Calculated properties

* non-crystalline In-Zn oxide of metal composition In:Zn = 5:1, O atom (bonded to 4 In; 3.26 Å from the defect) at an O vacancy (charge +2; the missing O was bonded to 4 In; nearest metals In at 2.1 Å, In at 2.2 Å, In at 2.3 Å, In at 2.3 Å and In at 3.4 Å): HSE06 on r2SCAN geometries (remark: such values missed their lab check; a learned potential made the glass; includes a lasting rearrangement of the glass) quadrupole coupling C_Q of ¹⁷O 1.99 MHz
* clean TiC(100), reaction SiMe3(NMe2) → SiMe3* + NMe2* (SiMe3(NMe2) = (dimethylamino)trimethylsilane), 1.21 nm² periodic slab model: RPBE//r2SCAN+rVV10 (remark: r2SCAN+rVV10 missed its lab check on barriers) activation barrier (from the adsorbed state) 1.74 eV, transition-state energy (relative to the separated reactants) 2.34 eV
* a 3-atom Cu cluster on Ti(0001), lowest form found, unreacted with the surface: DFT (PBEsol) (remark: the same calculation in r2SCAN+rVV10 missed its lab check; the program warned about an electronic state; the slab's magnetism may be an artefact) binding energy per atom against isolated adatoms (positive if bound) 0.16 eV, energy to detach one atom as an isolated adatom 0.25 eV, energy per atom relative to the bulk metal 0.03 eV, binding energy per atom against free atoms (positive if bound) 4.04 eV
* scission of surface-bound SiICH<sub>2</sub>CHCH<sub>2</sub> into surface-bound CH<sub>2</sub>CHCH<sub>2</sub> and SiI on the Ni/Si termination of NiSi(111): harmonic transition-state theory on RPBE//rev-vdW-DF2 log10 of the backward rate constant in s⁻¹ (300 °C, per site at unit coverages) -0.4
* reaction Ni(CH3CH(CH2)CH3)Cl* → NiCl* + CH3CH(CH2)CH3* on Al/Ni-terminated NiAl(110): RPBE//rev-vdW-DF2 activation barrier from the adsorbed reactant 0.88 eV
* amorphous SiO<sub>2</sub> with a surface F density of 4.1 nm⁻², reaction F* + HfCl4 → Cl* + HfFCl3, 1.45 nm² periodic slab model: r2SCAN+rVV10 (remark: one patch of a glass that a learned potential made; the slab has a lower form) length of the new Cl-Si bond in the product 2.00 Å
* m-HfO<sub>2</sub>, In interstitial, at the energy minimum of the migration path: DFT (PBEsol) (remark: a rival form or path lies close; not checked against measurements) relaxation volume (charge +3, Fermi level at the valence band top) 12.9 Å³, relaxation volume (charge +3, Fermi level at the conduction band bottom) 17.4 Å³
* amorphous In-Ga-Zn oxide (In:Ga:Zn = 2:2:1), Ga atom (bonded to 4 O at 1.80 to 1.89 Å) (the higher in coupling of 2 such), defect-free, quenched sample 2: r2SCAN meta-GGA (remark: such values missed their lab check; a learned potential made the glass) quadrupole coupling C_Q of ⁷¹Ga -19.5 MHz, field-gradient asymmetry η 0.70
* N_O-H complex near the a-HfO<sub>2</sub>/a-InGaZn<sub>4</sub>O<sub>7</sub> interface, distance from interface 1 into the amorphous InGaZn<sub>4</sub>O<sub>7</sub>: 6.7 Å: TASK (remark: one site in one model; shallow levels aren't counted; the passivant doesn't stay bonded at the defect; includes a wider rearrangement of the stack; its depth differs with its charge) stable charge with the Fermi level at the VBM of amorphous InGaZn4O7 4 e, stable charge with the Fermi level at the CBM of amorphous InGaZn4O7 0.00 e
* In-Ga-Zn oxide (amorphous, 1:3:2 metal atomic ratio), Zn atom (bonded to 5 O at 1.95 to 2.16 Å), defect-free, melt-quenched sample 1: r2SCAN meta-GGA (remark: such values missed their lab check; a learned potential made the glass) quadrupole coupling C_Q of ⁶⁷Zn -13.9 MHz, field-gradient asymmetry η 0.50
* non-crystalline Ga-Zn oxide of metal composition Ga:Zn = 5:1, Ga atom (neighbours O at 1.80, 1.85 and 1.87 Å; nearest metal Ga at 2.74 Å; 1.58 Å from the defect) at an O vacancy (charge +1; the missing O was bonded to 3 Ga and 1 Zn; nearest metals Ga at 1.6 Å, Ga at 1.9 Å, Zn at 2.6 Å, Ga at 2.8 Å and Ga at 3.6 Å): LAK on r2SCAN geometries (remark: a learned potential made the glass; this form is never the stable one in HSE06) net s spin on the atom (in its PAW sphere) 0.035 electrons, net p spin on the atom (in its PAW sphere) 0.070 electrons, net d spin on the atom (in its PAW sphere) 0.022 electrons
* neutral Ca atom interacting with a neutral Sb atom in vacuum, lowest-energy state found, classical scattering from the repulsive branch, as a function of c.m. collision energy: scalar-relativistic LDA (remark: not checked against measurements) momentum-transfer cross section (at 100 eV) 4.74 Å², momentum-transfer cross section (at 300 eV) 2.81 Å², momentum-transfer cross section (at 1000 eV) 1.43 Å², momentum-transfer cross section (at 3000 eV) 0.712 Å²
* ZnF<sub>2</sub>(110) slab, ligand transfer F* + HCl → Cl* + HF, which hands Cl to a top Zn atom (originally bonded to 5 F), in-plane supercell area: 1.65 nm2: r2SCAN+rVV10 length of the new Cl-Zn bond in the product 2.60 Å
* clean TiN(100), reaction [C2H6N]* + Ru(EtCp)2 → EtCp* + [C2H6N]Ru(EtCp) (Ru(EtCp)2 = bis(ethylcyclopentadienyl)ruthenium) at a full inhibitor layer of bis(dimethylamino)dimethylsilane (bound by SiMe2(NMe2)2 → SiC4H12N* + C2H6N*; 1.1 per nm²), less one molecule per cell,, 1.78 nm² periodic slab model: optB88-vdW//r2SCAN+rVV10 (remark: not checked against measurements; from a constrained structure, not a true saddle) transition-state energy (relative to the separated reactants) 1.56 eV, activation barrier (from the adsorbed state) 2.77 eV
* NH<sub>3</sub>-assisted Si(OH)<sub>3</sub>-NH<sub>2</sub> + H2O reaction (aqueous Si–N cleavage, silicon nitride cluster model), extra explicit waters: 3, etchant: 1 M, mechanism: associative: ωB97M-V/SMD//B3LYP-D4 (remark: this method missed its lab check; the change with temperature is unreliable; ωB97M-V's Si-N barriers are far below those from measured etch rates) Gibbs energy barrier at 80 °C (largest rise from the reactants or any minimum reached first) 54.2 kJ/mol, log10 of the Eyring rate per bond in s⁻¹ (80 °C, 1 mol/L of etchant) 4.8
* non-crystalline In-Ga oxide of metal composition In:Ga = 1:1, O atom (bonded to 2 In and 1 Ga; 2.74 Å from the defect) at interstitial H (charge -1; as H on metal; nearest metals Ga at 1.6 Å, Ga at 2.5 Å, Ga at 2.5 Å, In at 2.9 Å and Ga at 3.2 Å): r2SCAN meta-GGA (remark: such values missed their lab check; a learned potential made the glass; usually not the lowest form at this charge) quadrupole coupling C_Q of ¹⁷O 4.75 MHz, field-gradient asymmetry η 0.41